formula  case  functional  remark  result
Σ3 (112)[1-10] symmetric tilt grain boundary of CsCl-structured NiAl with substitutional Mn on Ni sites  solute coverage of 4.98 nm⁻²  PBEsol + Landauer transport  the same calculation in r2SCAN missed its lab check on pure metals' clean boundaries; what a magnetic solute adds depends strongly on the functional; may not be converged  specific resistance added to the clean boundary's 0.401 fΩ m²; specific resistance 0.682 fΩ m²; mean electron reflection probability 41.7 %; Landauer conductance per area 0.6118 ×10¹⁵ S/m²
Si (Fd-3m) doped with 1.56 at.% substitutional B (7.7×10²⁰ cm⁻³)  neutral dopants in a periodic supercell, undoped r2SCAN lattice parameters, without SOC  TASK on r²SCAN geometries  the same calculation in HSE06 missed its lab check  optical effective mass of the holes 0.333 m_e; unscreened plasma energy 1.79 eV